formula, symmetry, functional, G [GPa], Young's modulus of elasticity [GPa], Poisson's ratio σ, mass per unit volume [g/cm^3], bulk modulus B [GPa], A^U
Ti6BAs2, No. 189, r2SCAN meta-GGA, 105, 257, 0.23, 5.59, 155, 0.09
Ca(H2SO4)2(HSO4)2, No. 2, r²SCAN+rVV10, 10.1, 25.7, 0.27, 2.26, 15.8, 3.3